r²SCAN predicts that Fe2GaB2 (space group Cmmm) has a largest atom-resolved magnetic moment of 1.57 μB, a net magnetization of 0.77 T, a magnitude of the spin polarisation P at the Fermi energy of 37 % and an energetic preference for ferromagnetism over the lowest-lying alternative ordering of 5.9 meV per magnetic atom.